Calculated properties

compound, space group, method, result
Sc2Al2As3N, I4/mmm, PBEsol, lowest optical phonon at the zone centre (negative if imaginary) -124.9 cm⁻¹
Rh-Ni-Ag compound RhNi2Ag, P3m1, PBEsol, net moment 0.47 μB per atom